Crystal	Symmetry	System	Functional	Remark	Result
thermal ALD of NiSi on Ni/Si-terminated NiSi(010) (axes b < a < c) from Ni(iPr-amd)2, then SiCl4, then H2	-	doses: 10 Pa for 2 s then 100 Pa for 10 s then 100 Pa for 10 s, with 5 s purges, iPr-amd: N,N'-diisopropylacetamidinate	a mean-field microkinetic model on r2SCAN+rVV10//rev-vdW-DF2 (worse than guessing on published processes)	this model missed its lab check; growth from the precursor alone may be false; the precursor already loosens a ligand as it lands; the model has no sink for the precursor's carbon, so any that stays limits growth; saturation is unsure, as dense layers rebuild the surface; self-limited growth, off the film's composition, with solid Si3N4 favoured	net Ni GPC at 400 °C 1.3 atoms/nm²; net Si GPC at 400 °C 0.64 atoms/nm²
zinc-blende GaAs	F-43m	Cu on Ga's site next to Si on As's site, charge -1, atom: As with 1 Cu at 2.35 Å and 3 Ga at 2.43 to 2.46 Å, 2.4 Å from the defect	PBEsol ΔSCF on r2SCAN geometries	such values missed their lab check; one k-point can split like atoms by about 0.3 eV	As 3d core-electron binding energy shift (ΔCEBE) relative to the pristine lattice -0.57 eV
OsAl	Pm-3m, No. 221	vacancy-mediated migration of Ca, on Os's site, paired with a vacancy of Os	r²SCAN	this method missed its lab check; an upper bound	Q at fixed vacancy concentration 2.46 eV
In-Ga-Zn oxide (amorphous, 4:1:1 metal atomic ratio)	-	Zn atom (bonded to 5 O at 1.96 to 2.34 Å), defect-free, quenched sample 6	r²SCAN	such values missed their lab check; a learned potential made the glass	C_Q(⁶⁷Zn) -15.5 MHz; η (EFG) 0.80
Ni_i in a-SiBCN:H (8% H)	-	charge 0, mean over cells' lowest sites	r²SCAN	not checked against measurements; the glass is a bond-switching model; the guest binds to a flaw of the glass in some cells; the glass settled further in some cells	heat of solution relative to bulk Ni 0.30 eV; E_sol (ref. free Ni atom) -4.29 eV
zinc oxide	-	vanadium substitutional on Zn, charge +1, spin 1, about C3v symmetry, nucleus: Zn with 4 O at 1.95 to 2.02 Å, 3.27 Å from the atom with the most spin, mean of 6 alike	r2SCAN on HSE06 geometries	the isotropic part lacks core polarization	⁶⁷Zn Fermi contact parameter a 4.00 MHz; ⁶⁷Zn anisotropic hyperfine constant b (A∥ = a + 2b) 0.20 MHz
aqueous SiH-CH2 at a corner of the cage Si4(CH2)6, whose other corners bear H	-	before any attack on the bond shown by the dash	B3LYP-D4/C-PCM	-	Si–C distance to the leaving group 1.879 Å
cubic yttrium oxide	-	Ge_Y-Si_Y pair, charge 0, on the Y site with 6 O at 2.25 to 2.33 Å and the Y site with 6 O at 2.28 Å, atom: Ge with 3 O at 1.89 to 2.04 Å, part of the defect	r2SCAN ΔSCF	such values missed their lab check	Ge 2p XPS chemical shift vs. Ge on the Y site (q = +1) -1.77 eV; initial-state component of the Ge 2p XPS chemical shift, referenced to germanium substituting for yttrium in the +1 charge state -1.65 eV; final-state screening term in ΔE_B(Ge 2p) relative to Ge_Y(q = +1) -0.12 eV
a regular Ga-O bond near the interface of Al2SiO5 on GaN(0001)	-	0.1 Å into the amorphous Al2SiO5 from interface 1, the Ga face, (0001), of GaN against Al2SiO5, total charge 0, reaction: Ga-O + H2 → Ga-H + H-O	r2SCAN + transition-state theory with a kT/h prefactor	one path at one site in one model; not checked against measurements	log10 k_f (k_f in s⁻¹, ZPE-corrected) at 125 °C -2.6; log10 k_f (k_f in s⁻¹, ZPE-corrected) at 400 °C 3.9
rutile GeO2 (P42/mnm) with Ta on 2.08% of the Ge sites (7.5×10²⁰ cm⁻³)	-	periodic array of neutral dopants, at the undoped r2SCAN lattice, no spin-orbit coupling	LAK on r2SCAN geometries	not checked against measurements; dopant states pin the Fermi level, so the carrier count is an estimate	mean energy of the lowest Ta d resonance in the majority spin channel of the conduction band relative to the VBM 3.06 eV; E_d,min − E_V for the lowest majority-spin Ta d level in the conduction band 3.06 eV; upper band edge of the lowest majority-channel Ta d state in the conduction band relative to the VBM 3.07 eV; occupancy of the lowest majority-spin Ta d resonance in the conduction band 93 %; fraction on Ta of the lowest Ta d level in the majority-spin conduction band 77 %
Ni_i in amorphous La₂O₃	-	mean over cells' lowest sites	PBEsol on r2SCAN geometries	not checked against measurements; a learned potential made the glass; this method may prefer other sites	(3+/2+) CTL above the VBM 0.45 eV; (2+/+) CTL above the VBM 1.25 eV
the reaction Ru(C6H6)(tmm)* → Ru(cyclo[CCHCHCHCHCH])(tmm)* + H* on Ru(0001) precovered with 7.5 NH per nm²	-	1.59 nm² cell, tmm: trimethylenemethane	harmonic transition-state theory on rev-vdW-DF2	this method missed its lab check on clean surfaces' barriers; the layer has a lower arrangement that the search missed; the barrier may be too high, as the path starts above the reactants' lowest state; any barrier to entering the layer is left out; may be too fast, as any rise to the separated fragments isn't counted	base-10 logarithm of the reaction probability per incident gas molecule at 300 °C, if not blocked by the layer -0.8
H interstitial near the Si(111) interface with Si₃N₄	-	0.3 Å into the Si from interface 1, bonded to 1 N at charge +1, bonded to 1 Si at charge -1	HSE06	one site in one model	net spin magnetic moment in charge state -1 0.00 Bohr magnetons; closest-neighbor bond length of the H atom, to Si, charge state -1 1.477 Å; IAO charge of the H atom, charge state -1 -0.14 e
amorphous In-Zn oxide (In:Zn = 1:1)	-	In atom (bonded to 6 O; to 5 O without the defect; 2.75 Å from the defect) at interstitial H (charge -1; as a hydroxyl; nearest metals Zn at 2.5 Å, In at 2.6 Å, In at 2.8 Å, Zn at 2.8 Å and In at 3.5 Å)	r²SCAN	such values missed their lab check, which had only other elements; a learned potential made the glass; it may ionize in a larger cell; metals trap two of the electrons, and in HSE06 such forms are almost never as stable as charge +1; includes a lasting rearrangement of the glass	quadrupole coupling constant C_Q of ¹¹⁵In 169 MHz; η (EFG) 0.42
single Rh adatom at a type-A step edge (square microfacet) of Pd(111)	-	-	transition-state theory on RPBE with PBEsol's prefactor	the same calculation in r2SCAN+rVV10 missed its lab check on barriers; the adatom is metastable, as it's lower once it enters or rearranges the surface; the slab's magnetism may be an artefact; only a scale, as the barrier is under 3 kT	terrace hopping rate per path at 25 °C 2.5e+11 s⁻¹; terrace hopping rate per path at 100 °C 3.9e+11 s⁻¹; terrace hopping rate per path at 250 °C 6.4e+11 s⁻¹; terrace hopping rate per path at 400 °C 8.4e+11 s⁻¹
an O dangling bond (backed by three Hf) near the interface of amorphous HfO2 on monolayer WS2	-	1.5 Å into the amorphous HfO2 from interface 2	HSE06+D3(BJ)	one site in one model; the defect moves or rebonds away from this site; this method missed its lab check; includes rebonding	ΔQ (+1/-1) 8.4 amu^½ Å
rutile SnO2	P42/mnm	Ru on Sn's site, charge 0, spin 1, about D2h symmetry, nucleus: Sn with 6 O at 2.06 to 2.07 Å, 3.19 Å from the atom with the most spin, mean of 2 alike	PBEsol on HSE06 geometries	the isotropic part lacks core polarization	Fermi contact term of the ¹¹⁹Sn hyperfine interaction 239 MHz; axial component b of the tin-119 hyperfine tensor (A∥ = A_iso + 2b) 1.47 MHz
antipolar Pbca phase of Hf₀.₅Zr₀.₅O₂ with Ba substituted on 3.12% of the cation sites and 1.56% of the O sites vacant for charge compensation	-	clamped to the polar phase's (111) plane at 0% biaxial strain, in its own lowest orientation, one quasi-random Zr16Hf15BaO63 cell	r2SCAN+rVV10	-	cell volume per cation 33.80 Å^3; σ_∥ (mean in-plane stress, tensile positive) 1.3 GPa
Si-doped antipolar orthorhombic Pbca Hf₀.₂₅Zr₀.₇₅O₂ with 6.25% of the cation sites occupied by Si	-	stress-free, one quasi-random Zr23Hf7Si2O64 cell	HSE06 on r2SCAN+rVV10 geometries	not checked against measurements; a more distorted form of the stress-free polar phase is lower	energy referenced to the polar Pca21 structure 28.9 meV per formula unit
cleavage of hydrogen from surface-bound CH₂CHCH₂, with CH₂CHCH and H both staying adsorbed, on NiAl(100) terminated by aluminum	-	-	RPBE//rev-vdW-DF2	not checked against measurements	Δ_rE for separately adsorbed species 0.08 eV
gas-phase reaction [Mo(NH2)4]2 → 2 Mo(NH2)4	-	-	a collision-limit estimate on CCSD(T)//PBE0-D3(BJ)	not checked against measurements; the program warned about an electronic state	log10 of an upper bound on the high-pressure rate constant in s⁻¹ at 200 °C -10.8; log10 of an upper bound on the high-pressure rate constant in s⁻¹ at 300 °C -5.4; log10 of an upper bound on the high-pressure rate constant in s⁻¹ at 400 °C -1.6
In-Ga-Zn oxide (amorphous, 1:1:2 metal atomic ratio)	-	O atom (bonded to 2 In and 2 Zn; 3.00 Å from the defect) at interstitial H (charge -1; as a hydroxyl; nearest metals Zn at 2.2 Å, In at 2.4 Å, Zn at 2.4 Å, Zn at 2.7 Å and Zn at 3.0 Å)	HSE06 on r2SCAN geometries	such values missed their lab check; a learned potential made the glass; it may ionize in a larger cell; metals trap two of the electrons, and in HSE06 such forms are almost never as stable as charge +1	¹⁷O quadrupole coupling constant (C_Q) 2.91 MHz
β-Si3N4(10-10) with 4.5 NH2 and 4.5 NH per nm²	-	etch step (*N)2SiF2 + HF(g) → (*N)SiF3 + *NH (HF breaking the Si-N back bond; once the site has reacted with 1 HF), 1.32 nm² cell	RPBE//r2SCAN+rVV10	not checked against measurements; other bonds change too	relative energy of the product at the best site found (separated reactants as zero) -0.79 eV
gaseous CoCp(C2Me2)	-	name: (2-butyne)(cyclopentadienyl)cobalt	r2SCAN-D4//ωB97X-D3(BJ)	not checked against measurements; a ground state's spin is unsure	VIE 6.89 eV; adiabatic IE 6.75 eV; EA_v 0.52 eV; electron affinity (adiabatic) 0.88 eV